Crystal  Space group  System  Functional  Result
(1 0 0)-oriented ordered W0.5Mo0.5Si2 surface  C2/m  3.9 Å thick film  DFT-PBE  electronic density of states near the Fermi level (within about 0.2 eV) 1.102 states/eV per atom
WTe2  Pmn21  sheet, 1 layer  r2SCAN+rVV10  electronic density of states near the Fermi level (within about 0.2 eV) 0.149 states/eV per atom
(0001)-oriented WRu3 surface  P63/mmc  4.3 Å thick film  DFT-PBEsol  electronic density of states near the Fermi level (within about 0.2 eV) 1.121 states/eV per atom
VReSi4  -  (100)-oriented film, film thickness ca. 8 Å, Miller indices {001} in the underlying tetragonal lattice, Sn substitution at the outermost Si positions  DFT-r2SCAN  electronic density of states near the Fermi level (within about 0.2 eV) 0.603 states/eV per atom
rhombohedral Bi  R-3m  (11-20) surface, 13.7 Å film  WC  electronic density of states near the Fermi level (within about 0.2 eV) 0.318 states/eV per atom
(0001)-oriented dhcp Co surface  -  4.0 Å thick film  DFT-r2SCAN  electronic density of states near the Fermi level (within about 0.2 eV) 0.614 states/eV per atom; electron spin polarization in an energy window around EF -59.87 %; maximum local spin moment 1.869 Bohr magnetons
(1 0 0)-oriented ordered PdGe0.5Si0.5 surface  Pmn21  3.5 Å thick film  DFT-PBEsol  electronic density of states near the Fermi level (within about 0.2 eV) 0.460 states/eV per atom
MoReS4  C2/m  atomically thin sheet, 1-layer-thick film  PBE+D3(BJ)  electronic density of states near the Fermi level (within about 0.2 eV) 0.510 states/eV per atom